DFT results

DFT-PBE run on H-phase Ti2AlN finished: average DOS within approximately ±0.2 eV of the Fermi level = 0.477 states/eV per atom
MS2 run on MoTe2 [P21/m], +4.5% biaxial strain in the (001) plane finished: average DOS within approximately ±0.4 eV of the Fermi level = 0.409 states/eV per atom
DFT-PBEsol run on ordered Cd0.5Zn0.5Se [No. 156] finished: a-axis length = 4.128 Å, unit-cell parameter c = 6.838 Å, mass density = 5.523 g/cm3, mean nearest-neighbour distance = 2.493 Å
DFT-r2SCAN run on In1 N6 Sc5 [No. 164] finished: effective mass of electrons = 0.39 m_e